First-principles data

At the r2SCAN meta-GGA level, monoclinic GaZnPdMg2 in P21/m shows a width of hyperbolic range of 0.00 eV and a mean interband ε2 from 800 to 2500 nm of 55. According to r2SCAN meta-GGA, rhombohedral Sn4Pd8Sc3Y in R-3m has a width of hyperbolic range of 0.00 eV and a mean interband ε2 from 800 to 2500 nm of 28. At the r2SCAN meta-GGA level, tetragonal In2AgPt2Mg5 in P4/mbm shows a width of hyperbolic range of 0.00 eV and a mean interband ε2 from 800 to 2500 nm of 70. At the r2SCAN meta-GGA level, tetragonal Al3GaAu4Y2 in P-4m2 shows a width of hyperbolic range of 0.00 eV and a mean interband ε2 from 800 to 2500 nm of 29. According to r2SCAN+rVV10, tetragonal Bi3AuPd4Ba2 in P-4m2 has a width of hyperbolic range of 0.00 eV and a mean interband ε2 from 800 to 2500 nm of 26. At the r2SCAN meta-GGA level, tetragonal ZnRh3Sr2Sb4 in P-4m2 shows a width of hyperbolic range of 0.00 eV and a mean interband ε2 from 800 to 2500 nm of 27. According to r2SCAN meta-GGA, monoclinic In5Ni2Y4 in P2/m has a width of hyperbolic range of 0.00 eV and a mean interband ε2 from 800 to 2500 nm of 37. According to r2SCAN meta-GGA, CaNi2Cu4 in I4/mmm has a width of hyperbolic range of 0.00 eV and a mean interband ε2 from 800 to 2500 nm of 43. At the r2SCAN meta-GGA level, hexagonal PtZr6As2 in P-62m shows a width of hyperbolic range of 0.00 eV and a mean interband ε2 from 800 to 2500 nm of 38. At the r2SCAN meta-GGA level, tetragonal Sn3InPd4Sr2 in P-4m2 shows a width of hyperbolic range of 0.00 eV and a mean interband ε2 from 800 to 2500 nm of 34. At the r2SCAN meta-GGA level, orthorhombic Ga2In4Ba in Cmmm shows a width of hyperbolic range of 0.00 eV and a mean interband ε2 from 800 to 2500 nm of 60. At the r2SCAN meta-GGA level, orthorhombic CuPtZrHf in Amm2 shows a width of hyperbolic range of 0.00 eV and a mean interband ε2 from 800 to 2500 nm of 42. According to r2SCAN meta-GGA, trigonal GaPtPdLa in P-3m1 has a width of hyperbolic range of 0.00 eV and a mean interband ε2 from 800 to 2500 nm of 33. According to r2SCAN meta-GGA, monoclinic ZnPdCa2 in P21/m has a width of hyperbolic range of 0.00 eV and a mean interband ε2 from 800 to 2500 nm of 27. According to r2SCAN meta-GGA, Y6MgIn5 in Cmmm has a width of hyperbolic range of 0.00 eV and a mean interband ε2 from 800 to 2500 nm of 27. According to r2SCAN meta-GGA, tetragonal Ni2MoV in P4/mmm has a width of hyperbolic range of 0.00 eV and a mean interband ε2 from 800 to 2500 nm of 55. At the r2SCAN meta-GGA level, orthorhombic PdCa3Sr in Amm2 shows a width of hyperbolic range of 0.00 eV and a mean interband ε2 from 800 to 2500 nm of 31. At the r2SCAN meta-GGA level, hexagonal InZnMg6 in P-6m2 shows a width of hyperbolic range of 0.00 eV and a mean interband ε2 from 800 to 2500 nm of 76. At the r2SCAN meta-GGA level, hexagonal Nb3Ti3Ge2Si in P-62m shows a width of hyperbolic range of 0.00 eV and a mean interband ε2 from 800 to 2500 nm of 36. At the r2SCAN meta-GGA level, tetragonal SnPd4Sr2Ge3 in P-4m2 shows a width of hyperbolic range of 0.00 eV and a mean interband ε2 from 800 to 2500 nm of 38. At the r2SCAN+rVV10 level, tetragonal Cu2Bi2SrO4Te2 in I4/mmm shows a width of hyperbolic range of 0.23 eV and a mean interband ε2 from 800 to 2500 nm of 10. At the r2SCAN meta-GGA level, tetragonal Al3AgPd4La2 in P-4m2 shows a width of hyperbolic range of 0.00 eV and a mean interband ε2 from 800 to 2500 nm of 39. According to r2SCAN meta-GGA, Zr8Al2C3N3 in P-3m1 has a width of hyperbolic range of 0.00 eV and a mean interband ε2 from 800 to 2500 nm of 34. At the r2SCAN meta-GGA level, tetragonal Ni6GeAs in P4/mmm shows a width of hyperbolic range of 0.00 eV and a mean interband ε2 from 800 to 2500 nm of 44. According to r2SCAN meta-GGA, Ca3Au4Ga7 in C2/m has a width of hyperbolic range of 0.00 eV and a mean interband ε2 from 800 to 2500 nm of 59. According to r2SCAN+rVV10, orthorhombic Th5GeSe4 in Immm has a width of hyperbolic range of 0.00 eV and a mean interband ε2 from 800 to 2500 nm of 28. According to r2SCAN meta-GGA, monoclinic ZnCu2Ni in C2/m has a width of hyperbolic range of 0.00 eV and a mean interband ε2 from 800 to 2500 nm of 26. According to r2SCAN meta-GGA, tetragonal PdNi3Y2Si4 in P-4m2 has a width of hyperbolic range of 0.00 eV and a mean interband ε2 from 800 to 2500 nm of 24. At the r2SCAN meta-GGA level, tetragonal Mo4W3V4 in I4/mmm shows a width of hyperbolic range of 0.00 eV and a mean interband ε2 from 800 to 2500 nm of 43. According to r2SCAN meta-GGA, ZnIn in P21/m has a width of hyperbolic range of 0.00 eV and a mean interband ε2 from 800 to 2500 nm of 42. At the r2SCAN meta-GGA level, orthorhombic AgBaSi in Immm shows a width of hyperbolic range of 0.10 eV and a mean interband ε2 from 800 to 2500 nm of 19. At the r2SCAN meta-GGA level, tetragonal Zn2AuSc3 in P4/mmm shows a width of hyperbolic range of 0.00 eV and a mean interband ε2 from 800 to 2500 nm of 23.